Calculated properties

a-In–Ga–Zn–O with cation ratio In:Ga:Zn = 10:1:1, In atom (bonded to 5 O; 3.96 Å from the defect) at interstitial H (charge -1; as H on metal; nearest metals Zn at 1.8 Å, In at 2.0 Å, In at 2.1 Å, Zn at 3.2 Å and In at 3.3 Å) / r2SCAN (remark: not checked against measurements; a learned potential made the glass; usually not the lowest form at this charge; without the cell's charged background, about 0.2 eV higher per unit of positive charge; with the core hole its sign may differ) / initial-state contribution to the In 1s binding energy shift from the average over In atoms in the defect-free film -0.13 eV / change in the atom's initial-state In 1s binding energy on introducing the defect -0.05 eV
clean W(110) surface, reaction Zr(NMe2)4 → C8H23N4Zr* + H* (by C-H scission; Zr(NMe2)4 = tetrakis(dimethylamido)zirconium) at a full inhibitor layer of (dimethylamino)trimethylsilane (bound by SiMe3(NMe2) → SiC5H14N* + ½ H2; 2.0 per nm²), A = 1.48 nm², P = 10 Pa / transition-state theory on r²SCAN+rVV10 (remark: not checked against measurements; a product has no bond to the surface, and might desorb; an unconfirmed saddle; assumes that the H is carried off; the inhibitors move aside, over an unknown barrier; with estimated vibrations) / log10(r_net / s⁻¹) per site at 150 °C, competing reactions neglected -7.5 / log10(r_net / s⁻¹) per site at 250 °C, competing reactions neglected -7.5 / log10(r_net / s⁻¹) per site at 350 °C, competing reactions neglected -7.5
gas-phase dissociation Nb(O)Me⁺ → NbO⁺ + CH3 / ωB97M-V//ωB97X-D3(BJ) (remark: not checked against measurements) / dissociation energy (T = 0 K) 2.37 eV
tungstia (space group P21/c, #14), Ta at an interstitial site / r²SCAN with HSE06 band edges (remark: a lower state may be missing; a further charge may be stable) / upper limit of the stable charge-state range 5 e / lowest thermodynamically stable charge state 4 e
clean Si(111)-2×2 with adatoms, reaction H2O(g) → OH* + H* (dissociative adsorption; OH goes to the Si adatom and H to the Si rest atom) at an adatom and the nearest rest atom (bare Si and bare Si), A_cell = 1.54 nm² / rev-vdW-DF2//r²SCAN+rVV10 (remark: not checked against measurements) / E(pre-reaction complex) − E(surface) − E(gas-phase reactant) -0.34 eV / reaction energy ΔE (separated reactants → product) -2.25 eV
free-standing GaS monolayer with an Bi adatom / HSE06 (remark: such sites, shapes and spins missed their lab check) / net magnetic moment from spin at q = -1 2 μB / shortest Bi–Ga bond length, charge state -1 2.70 Å / height of the Bi atom above the outermost atomic plane (q = -1) 3.44 Å / q_Bader(Bi), charge state -1 -0.02 e
gaseous HfCl3(O2CH), name: trichloro(formato)hafnium / ωB97X-D3(BJ) / Hirshfeld charge q(Hf) 0.71 e / Hirshfeld q_min(Cl) -0.20 e / highest net charge on an individual chlorine atom from Hirshfeld population analysis -0.17 e / Hirshfeld charge on the formato ligand -0.16 e
OsAl (space group Pm-3m, #221) / RPBE + defect scattering theory (remark: not checked against measurements; spin-orbit coupling would change it) / residual resistivity per at.% excess Al in the dilute limit, with Al_Os antisite defects 7.81 μΩ·cm
AlSb (space group F-43m), Si on Al's site, charge +1, no free-carrier scattering, 1e20 defects/cm³ / PBEsol (partly with r²SCAN force constants) + T-matrix and Boltzmann transport (remark: the same calculation in r2SCAN missed its lab check on dopants that give free carriers; the defect's scattering is probably a little low) / average rate of phonon scattering by defects at 0.5 THz 0.0059 ns⁻¹ / average rate of phonon scattering by defects at 1 THz 0.16 ns⁻¹ / average rate of phonon scattering by defects at 1.5 THz 5.8 ns⁻¹ / average rate of phonon scattering by defects at 2 THz 23 ns⁻¹ / average rate of phonon scattering by defects at 3 THz 17 ns⁻¹
Ne–V pair (neutral atoms, isolated), unrestricted formalism, lowest electronic state obtained / scalar-relativistic MP2 (remark: unlike r2SCAN's) / net number of unpaired electrons at 1.3 Å 3 / net number of unpaired electrons at 1.4 Å 3
MoSi2(s) formation via MoCl4(g) + 8 SiH3Cl(g) → MoSi2(s) + 6 SiCl2(g) + 12 H2(g) / rev-vdW-DF2 (remark: this method missed its lab check, putting depositions too far uphill) / ΔE_el for the reaction 3.51 eV / ΔG_rxn (200 °C, each gas at 1 bar) -2.21 eV / ΔG_rxn (300 °C, each gas at 1 bar) -3.27 eV / ΔG_rxn (400 °C, each gas at 1 bar) -4.33 eV
reduced-density amorphous InGaZnO4 (ρ = 5.24 g cm⁻³), O atom (bonded to 2 In and 1 Ga; 3.08 Å from the defect) at an O vacancy holding two H (charge 0; as two H on metals; the missing O was bonded to 2 In and 1 Ga; nearest metals Ga at 1.8 Å, In at 2.3 Å, In at 2.4 Å, Ga at 3.2 Å and Ga at 3.4 Å) / HSE06 on r²SCAN geometries (remark: such values missed their lab check; a learned potential made the glass) / ¹⁷O quadrupole coupling C_Q (eQV_zz/h) 5.29 MHz
the gas-phase reaction Mn(iPr-amd)2 → Mn(iPr-amd) + iPr-amd, iPr-amd: N,N'-diisopropylacetamidinato / ωB97M(2)//PBE0-D3(BJ) (remark: not checked against measurements) / reaction enthalpy for bond cleavage at 298 K 394.2 kJ/mol
dication [ScF(H2O)5]²⁺ in water, singlet with an octahedral ligand arrangement / ωB97M-V/SMD//B3LYP-D4 with no outer waters / IAO charge on Sc 1.53 e / F ligand charge (IAO) -0.57 e / ⟨q_IAO⟩ of the H₂O ligands 0.21 e / highest IAO charge on any H atom 0.451 e
nickel monosilicide (space group Pnma, #62), unsupported Ø 0.64 nm nanowire with [100] axial orientation, made, 14-atom Ni7Si7 repeat unit / r2SCAN (remark: not checked against measurements; partly reconstructed from the ideal cut; magnetic here, unlike the bulk, perhaps spuriously) / excess energy with respect to bulk at 0 K 0.899 eV per atom / energy relative to bulk, normalised to the nominal surface area (T = 0 K) 1.95 J m⁻²
gas-phase ion-pair formation e⁻ + MoCl4(OiPr) → MoCl4⁻ + OiPr⁺ (rearranged) + e⁻ / B2GP-PLYP-D3(BJ)//ωB97X-D3(BJ) (remark: not checked against measurements) / E_th (thermochemical, 0 K) 5.66 eV
Cp adsorbed on Al/Ni-terminated NiAl(110) precovered with 2.4 Ni(Cp) per nm², slab cell with a surface area of 1.64 nm² / rev-vdW-DF2 / Bader charge on the adsorbate (net) -0.94 e / work function shift upon adsorption -0.12 eV / highest harmonic wavenumber of the adsorbate 3132 cm⁻¹
clean Mo(110) surface, reaction NMe3 → C3H8N* + H* (by C-H scission; NMe3 = trimethylamine), A = 1.12 nm², P = 10 Pa / transition-state theory on rev-vdW-DF2//r²SCAN+rVV10 (remark: this method missed its lab check on sticking probabilities; assumes that the H is carried off) / log10(r_net / s⁻¹) per site at 150 °C, competing reactions neglected 4.5 / log10(r_net / s⁻¹) per site at 250 °C, competing reactions neglected 4.5 / log10(r_net / s⁻¹) per site at 350 °C, competing reactions neglected 4.4 / log10(r_net / s⁻¹) per site at 450 °C, competing reactions neglected 4.2
CH3C(O)CCCH2 adsorbed on Ru/Si-terminated CsCl-type RuSi(110) / rev-vdW-DF2 / nearest surface Ru distance from adsorbate C 2.14 Å / nearest surface Si distance from adsorbate C 1.89 Å / nearest surface Ru distance from adsorbate O 2.20 Å / maximum C-C bond length within the adsorbate 1.50 Å / C–O bond distance in the adsorbate 1.27 Å
loss of one N atom from adsorbed CHCHN to the surface, forming C2H2* and N*, on Si-terminated NiSi2(111) / harmonic transition-state theory on r²SCAN+rVV10//rev-vdW-DF2 (remark: the same calculation in rev-vdW-DF2 missed its lab check on barriers; the surface itself rearranges) / log10 of the forward rate constant in s⁻¹ at 200 °C -9.6 / log10 of the forward rate constant in s⁻¹ at 300 °C -5.6 / log10 of the forward rate constant in s⁻¹ at 400 °C -2.9 / log10 of the reverse rate constant in s⁻¹ at 300 °C, per site at unit coverages 6.1
aqueous HO2⁻ oxidation of the Si–Ge bond in SiGe below its native oxide (modeled by the cluster Si(OSiH3)2(GeH3)-GeH3), extra explicit H2O: 3, etchant: 1 mol/L, reaction type: multistep oxidation / LC-ωPBE-D3(BJ)/SMD//B3LYP-D4 (remark: this method missed its lab check; rough, as its top isn't a saddle; ωB97M-V's barriers for Ge and SiGe are far above those from measured etch rates) / effective activation Gibbs energy at 25 °C (maximum rise above the lowest preceding minimum, reactants included) 36.3 kJ/mol / log10 of the Eyring rate constant per bond (s⁻¹) at 25 °C and 1 M etchant 6.4
LaNiSi (space group I41md), r2SCAN structure / LAK + Boltzmann transport with a constant relaxation time (remark: the same calculation in r2SCAN missed its lab check on Hall coefficients for a constant mean free path; a component's sign depends on the scattering that is assumed) / ordinary R_H (B ∥ a, B → 0, 295 K) 4.97 ×10⁻¹⁰ m³/C / ordinary weak-field Hall coefficient at 295 K with the field along the c axis (negative for electron-like carriers) 0.324 ×10⁻¹⁰ m³/C / ordinary ⟨R_H⟩ (295 K, B → 0, orientation average) 3.42 ×10⁻¹⁰ m³/C
gaseous TaCl4(OSiMe3), name: tetrachloro(trimethylsiloxo)tantalum / ωB97M-V//ωB97X-D3(BJ) / Cl 3p weight in the hole orbital created by vertical ionization 99 % / r_rms (ionized orbital, vertical ionization) 2.4 Å
T-phase (P42/nmc) ZrO2 (101) film with 5 layers of metal ions and vacuum on both sides, (a, b, c) = (3.6, 3.6, 5.2) Å for indexing, bare slab in a (2 × 1) simulation cell / r²SCAN+rVV10 (remark: not checked against measurements) / mean interplanar spacing of cation planes 1 and 2 over both film surfaces, indexed from each surface inwards 2.905 Å / mean interplanar spacing of cation planes 2 and 3 over both film surfaces, indexed from each surface inwards 2.948 Å